First-principles data

## low-density a-SiO2, one H2O molecule, at the bottleneck of one simulation cell, centered 3.02 Å from the nearest atom of the unperturbed glass, shortest guest–host contact H···O 2.19 Å
transition-state theory on r2SCAN+rVV10 results
remark: not checked against measurements; the glass is a bond-switching model; may hold only below about 10^5 Pa; what the saddle joins is unconfirmed; a lower path may be missing; the top is approximate, as no saddle converged; uncertain by an order of magnitude or more; a real film may be far more permeable
log10 of the permeability in mol/(m s Pa) (that cell's, dilute gas, 25 °C): -10.7